First-principles data

[LDA] GeSiO₄ in #216: electron effective mass = 0.55 m_0
[PBE+SOC] W₂Se₃Te, 2D sheet (remark: doubtful): electron affinity χ = 3.75 eV
[PBE] face-centered cubic Ti (remark: doubtful: it includes the strain energy of another functional's geometry): ΔE vs. BCC = -53.33 meV/atom
[r2SCAN] PbCdSeTe in #160, ε_[112̄0] = +1.5%, uniaxial: atomic volume = 28.8 Å³/atom
[PBEsol] LuGa₂AlS₆ in #146, +3% equibiaxial strain in (0001): atomic volume = 19.8 Å³/atom
[PBE] CoPd in #166, ε_[0001] = +1%, uniaxial: density of states N(E) averaged over approximately E_F ± 0.2 eV = 1.071 states/eV per atom, ⟨v_F⟩ = 3.631 10⁵ m/s, spin polarization P close to the Fermi level = -73.25 %, maximum site-projected spin moment = 1.971 μ_B; vs observed: unstrained CoPd (phase not stated): ordered moment 1.97 μB (for Co, neutron diffraction)
[LDA] Pb₂GeSi₅ in #35, ε_[001] = +1.6%, uniaxial: atomic volume = 24.6 Å³/atom
[PBEsol] CuPt-ordered In₂PAs: atomic volume = 26.8 Å³/atom
[LDA] LiSbSe₂ in #8: formation enthalpy = -0.64 eV/atom
[PET-OMat-S (machine-learned potential)] NiGaZn₂ in #123: C11 = 133.3 GPa, C12 = 41.76 GPa, C13 = 51.00 GPa, C33 = 90.24 GPa, C44 = -18.67 GPa
[r2SCAN] AgTe2Se in I4/mmm, -3% uniaxial strain along [001]: density of states N(E) averaged over approximately E_F ± 0.2 eV = 0.499 states/eV per atom, ⟨v_F⟩ = 7.515 10⁵ m/s, tension-positive uniaxial stress = -2.088 GPa
[PBE] Sc2GaAlN4 in P3m1, +1.6% biaxial strain in the (0001) plane: computed smallest valence-to-conduction band gap at the same k-point = 2.639 eV